Computed values

DD-PBE0 on HSE06 geometries run on low quartz (SiO2), S–vacancy defect pair (SO–VSi), charge +1, spin 1/2, about C1 symmetry, nucleus: Si with 4 O at 1.59 to 1.66 Å, 2.91 Å from the atom with the most spin (remark: this charge is never the stable one) finished: net spin within the atom's Voronoi cell = 0.001 electrons
r²SCAN on HSE06 geometries run on 4H-SiC [#186], complex formed by an Al dopant on a Si site and a vanadium dopant on a Si site, 4H polytype, charge -1, spin 1/2, on the hexagonal site of Si and the quasi-cubic site of Si, about Cs symmetry, nucleus: C with 3 Si at 1.87 Å and 1 V at 1.97 Å, 1.97 Å from the atom with the most spin, mean of 2 alike finished: net spin within the atom's Voronoi cell = -0.008 electrons